{"formula": "freestanding (-111)-oriented monoclinic ZrO2 (P21/c) thin film with a thickness of 6 cation layers", "case": "bare, doped with 2 N for O and 1 O vacancy per 44 Å² cell, dopants in the middle layers", "xc": "PBEsol on r2SCAN+rVV10 geometries", "remark": "not checked against measurements", "solution energy (taking up NH3 and giving off H2O) [eV per N]": 2.896, "magnitude of the change on doping in the vacuum-level step [eV]": 0.21}
{"formula": "Pca2_1 HfO2 (100) slab in vacuum (6 cation layers)", "case": "polar axis c, 1×2 cell, bare, doped with 2 N for O and 1 O vacancy per 51 Å² cell, dopants in the second cation layer", "xc": "r2SCAN+rVV10", "remark": "not checked against measurements", "solution energy (taking up NH3 and giving off H2O) [eV per N]": 3.219, "change on doping in the vacuum-level step (face near the dopants minus far face) [eV]": 0.24}